Q: What does PBEsol on r2SCAN+rVV10 geometries give for a shorted capacitor of tetragonal (P42/nmc) Hf0.5Zr0.5O2 (100) between RuAl(110) electrodes (8 cation planes thick, ordered alloy, clamped to the polar phase's lattice, pseudocubic indices, fourfold axis in the plane along the polar phase's long axis, CsCl-type RuAl strained to fit the film, abrupt single-domain model) (remark: not checked against measurements)?
A: The relative energy E_rel (reference: same electrode/film/electrode stack with a polar film) is 56 meV per formula unit and the interface-and-field contribution to the energy relative to the polar capacitor is -0.04 J m-2.